1. GaF<sub>3</sub>(01-12) with an extra GaF<sub>3</sub> formula unit, added Ga atom (originally bonded to 6 F) carrying 1 NH3, 2.01 nm² cell: r²SCAN+rVV10 Bader charge of the Ga atom 2.05 e, total Bader charge of the ligands 0.25 e, outward displacement of the Ga atom 0.68 Å, length of the Ga atom's shortest bond to the surface 1.82 Å, number of the Ga atom's remaining bonds to the surface 2